Computed values

Ru (0001), bare, tricarbonyl(2,3-dimethylbutadiene)ruthenium adsorbed on a full inhibitor layer of (dimethylamino)trimethylsilane (bound by SiMe3(NMe2) → SiC5H14N* + ½ H2; 1.9 per nm²), 1.57 nm² slab cell, gas phase at 10 Pa | transition-state theory on r²SCAN+rVV10 (remark: not checked against measurements; it binds more strongly between the inhibitors; with estimated vibrations) | log10 of the equilibrium fractional coverage by the intact molecule, ignoring reactions (250 °C): -10.0
non-crystalline SiO2 with 4.1 surface OH groups per square nanometer, 1-octanethiol adsorbed, 2.90 nm² slab cell, gas phase at 10 Pa | transition-state theory on rev-vdW-DF2//r²SCAN+rVV10 (remark: not checked against measurements; one patch of a glass that a learned potential made; the slab has a lower form) | log10 of the equilibrium fractional coverage by the intact molecule, ignoring reactions (250 °C): -5.6